Calculated properties

| Formula | System | Functional | Remark | Result |
|---|---|---|---|---|
| monoclinic β-Ga₂O₃ (C2/m) with 8.33% of the Ga atoms replaced by Mo (3.2×10²¹ cm⁻³) | periodic array of neutral dopants, site beside 6 O, at the undoped r2SCAN lattice, no spin-orbit coupling | HSE06 on r2SCAN geometries | not checked against measurements | EV(doped) − EV(undoped) with the host cores aligned -0.073 eV; band-unfolding weight of the VBM state 96 %; Mo character of the VBM 0.3 %; valence band edge spin splitting (minority minus majority) 0.057 eV; energy shift of the bottom of the conduction band on doping, with the cores of the host atoms lined up 0.246 eV; retained spectral weight at the conduction band minimum (CBM) 93 % |
| hydroxyl-terminated α-Al₂O₃(0001), 15.3 bridging OH per nm² | reaction O-H* + O-Zr(NMe2)3* → (O)2Zr(NMe2)2* + HNMe2 (later ligand exchange; following O-H* + Zr(NMe2)4 → O-Zr(NMe2)3* + HNMe2; the grafted Zr is bonded to one O and two OH of the surface), 1.37 nm² cell | rev-vdW-DF2//r2SCAN+rVV10 | not checked against measurements | ΔE to the non-interacting products (reaction energy) 0.63 eV; energy of reaction to the separated products, best of the sites examined 0.16 eV; ΔEr to the adsorbed product state, prior to desorption -0.17 eV; E_des (product) 0.80 eV |
| TiN(111), with a full layer of O in the places of the next N, and H on one O in three | C atom (in C5H9N2, which has no bond to the surface; bonded to H, C and N; one of 2 alike) of reacted 1,3-dimethylimidazol-2-ylidene (turned into C5H9N2 (with H from the slab, with no bond to the surface)), coverage 1.08 per nm² | PBEsol ΔSCF on r2SCAN+rVV10 geometries | not checked against measurements; an idealized termination; other products may be lower; the hole is probably overscreened in this small cell; a charge-transfer final state, so the main line may lie higher | core-level C 1s binding-energy shift (relative to C bonded to H, C and N in gaseous IMe, after adding the adsorbate-free surface's work function) -0.84 eV |
| Me-amd* + SiH₃* formation from SiH₃N(C(CH₃)(NCH₃))(CH₃)* on (100)-oriented, Co/Si-terminated CoSi | Me-amd: N,N'-dimethylacetamidinate | optB88-vdW//rev-vdW-DF2 | the same calculation in rev-vdW-DF2 missed its lab check; it probably has a faster way to split; only an estimate, as no saddle converged | energy barrier for the surface reaction from the adsorbed initial state 0.17 eV; transition-state level on the energy profile, with the gas-phase reactant as zero -2.48 eV |
| ThCr2Si2-type LaIr₂Si₂ | r2SCAN structure | HSE06 + Boltzmann transport with a constant relaxation time | the same calculation in r2SCAN missed its lab check on Hall coefficients for a constant mean free path; so anisotropic that a polycrystal's value can lie far from the mean | ordinary RH (B ∥ a, B → 0, 295 K) 4.43 ×10⁻¹⁰ m³/C; low-field ordinary Hall coeff. (295 K, B ∥ c, n-type negative) 2.96 ×10⁻¹⁰ m³/C; directionally averaged low-field Hall coefficient R0 at T = 295 K 3.94 ×10⁻¹⁰ m³/C |
| diamond cubic Si | As_{Si}-Cᵢ pair, charge 0, spin 1/2, about Cs symmetry, nucleus: Si with 4 Si at 2.35 to 2.36 Å, 3.32 Å from the atom with the most spin, mean of 2 alike | PBEsol on HSE06 geometries | sensitive to the k-mesh | atomic spin population (Voronoi partitioning) 0.031 electrons |
| wurtzite ZnO with Mg on 25% of the cation sites, with the dopants filling whole columns along c | stress-free, Zn36Mg12O48 cell, single domain | r2SCAN meta-GGA | not checked against measurements | piezoelectric constant e33 1.34 C/m2; piezoelectric constant e31 -0.62 C/m2; piezoelectric constant e15 -0.47 C/m2; effective piezoelectric stress coefficient e31,f of a clamped film -1.32 C/m2 |
| the gas-phase dissociation Htfac → tfac + H | parent molecule: trifluoroacetylacetone (enol), tfac: the neutral radical of the trifluoroacetylacetonato ligand | r2SCAN-D4//ωB97X-D3(BJ) | not checked against measurements | bond dissociation energy at 0 K 3.97 eV |